GGA-PBEsol predicts that orthorhombic RbKAu₂ (space group Amm2) (remark: without LO-TO splitting) has a top zone-centre optical mode of 112 1/cm. HISS gives the (112̄0) surface of trigonal MgCdZn₂Te₄ (space group P3m1) (6.6 Å film) a computed smallest direct gap of 3.296 eV. r2SCAN+rVV10 predicts that tetragonal Cu₂CrS₄ (space group I4̄2m) has a hole effective mass (harmonic mean over directions) of 0.730 mₑ. HISS predicts that the (0 1 0) surface of monoclinic TiVO₄ (space group P2₁/m) (11.0 Å film) has a VBM depth below vacuum of 7.37 eV.